DFT results

Within DFT-HSE06, the F-for-O substitution in amorphous Ga-Zn oxide with 1 Ga to every 2 Zn (on O site, pre-defect bond distances 1.89 Å to Ga and 1.96/2.01/2.02 Å to Zn) (remark: a learned potential made the glass; not checked against measurements; one site in one model; the ion has left its site, so it's more like an interstitial near a neutral vacancy) is found to have a (+/-) CTL below the CBM of -0.49 eV.
Within r2SCAN+rVV10//rev-vdW-DF2, the BHOH* fragmentation step giving BH* + OH* on an Mo(111) slab (remark: the same calculation in rev-vdW-DF2 missed its lab check) is found to have a transition-state energy relative to the adsorbed reactant of 0.48 eV.
an isolated pair of neutral He and Cr atoms (lowest electronic state found, spin-unrestricted) was studied in scalar-relativistic r2SCAN, where its ⟨S²⟩ at 0.6 Å equals 0.00, its ⟨S²⟩ at 0.7 Å equals 6.02, its ⟨S²⟩ at 0.8 Å equals 6.03, its ⟨S²⟩ at 0.9 Å equals 6.05, its ⟨S²⟩ at 1 Å equals 6.10 and its ⟨S²⟩ at 1.1 Å equals 6.19.
Within r2SCAN+rVV10, the tetragonal polymorph of ZrO₂ (P42/nmc) with 12.5% of its cation sites taken by Y and 6.25% by Mo (fully relaxed, single Zr₂₆Y₄Mo₂O₆₄ SQS) (remark: not checked against measurements) is found to have a smallest pseudocubic lattice constant of 5.113 Å, a second-longest pseudocubic lattice parameter of 5.131 Å and a longest edge of the pseudocubic cell of 5.213 Å.
the gas-phase dissociative ionization e⁻ + InCl3(OMe2) → InCl2(OMe2) + Cl⁺ + 2 e⁻ was studied in ωB97M-V//ωB97X-D3(BJ) (remark: not checked against measurements), where its thermodynamic threshold (T = 0 K) equals 16.98 eV.
F replacing O in wurtzite ZnO (lowest formation energy configuration for each q) was studied in DFT-HSE06 (remark: not checked against measurements), where its lowest principal value of the force dipole tensor at defect charge q = +1, Fermi level at the top of the valence band (positive when it dilates the crystal) equals 4.5 eV, its middle of the three eigenvalues of the elastic dipole P, charge state q = +1, Fermi level pinned at the VBM, P > 0 for expansion equals 5.9 eV and its largest eigenvalue of the defect force-dipole tensor at charge +1, with the Fermi level at the valence band edge (positive when the defect expands the lattice) equals 5.9 eV.
Within PW6B95-D3(BJ)//ωB97X-D3(BJ), the product complex of the gas-phase silylation Al(CH3CH(CH3)O)(CH3)2 + Si2H6 → Al(CH3CH(CH3)O)(SiH3)(CH3) + SiH3CH3 (singlet) (remark: not checked against measurements) is found to have a H_rel (298 K, separated reactants as zero) of -30.6 kJ/mol.
Within DD-r2SCAN, Cr replacing Ga in zinc-blende GaAs (F4̄3m) (net magnetization 3 μB (q = 0), 4 μB (q = -1)) (remark: such values missed their lab check) is found to have a vertical optical emission energy, conduction band to defect, charge 0 before capture of 0.47 eV, a vertical optical ionization energy, electron to the conduction band, initial charge state -1 of 0.73 eV, a vertical emission energy for radiative hole capture at charge state -1 of 0.62 eV and a vertical valence-band-to-defect transition energy, initial charge 0 of 0.87 eV.
Within PBEsol on r2SCAN geometries, the cation-centered coherent twin boundary (CTB) on (111) in MgO (Fm3̄m) (remark: not checked against measurements) is found to have a planar fault energy of 1004 mJ/m².
The reaction O-H* + HfCl4 → O-HfCl3* + HCl at a full inhibitor layer of HCOOH (bound by HCOOH + OH* → CHO2* + H2O; 4.1 per nm²), less one molecule per cell, on amorphous SiO2 with 4.1 OH per nm² (1.45 nm² cell, gas at 10 Pa) was studied in transition-state theory on optB88-vdW//r2SCAN+rVV10 (remark: not checked against measurements; one patch of a glass that a learned potential made; the slab has a lower form; with estimated vibrations), where its log10 of the net rate per site in s⁻¹ at 150 °C, ignoring competing reactions equals 4.1, its log10 of the net rate per site in s⁻¹ at 250 °C, ignoring competing reactions equals 3.9 and its log10 of the net rate per site in s⁻¹ at 350 °C, ignoring competing reactions equals 3.5.
A C atom (bonded to 3 H and S) of intact adsorbed MeSH on Ru(0001), with a quarter layer of O in hcp hollows (2×2) (coverage 0.99 per nm²) was studied in r2SCAN on r2SCAN+rVV10 geometries, where its ground-state Bader charge of C equals -0.15 e, its Bader charge of C with the core hole (hole charge included) equals -1.13 e and its core-hole-induced increase in the adsorbate's Bader electron count (overestimates CT) equals 0.55.
Within harmonic transition-state theory on rev-vdW-DF2, nitrogen transfer to the surface (HCN* → CH* + N*) on tetragonal MoSi₂(112) with Si termination and an initial Si adatom density of 16.9 nm⁻² (periodic surface cell of 1.24 square nanometres) (remark: this method missed its lab check on clean surfaces' barriers; the layer has a lower arrangement that the search missed; the barrier may be too high, as the path starts above the reactants' lowest state; the surface itself rearranges; counts from the reactant's rearranged layer; the top may be too high, as its layer is in a higher form than the reactant's) is found to have a log10 γ at 300 °C, γ = reaction probability per gas-surface collision of -0.1.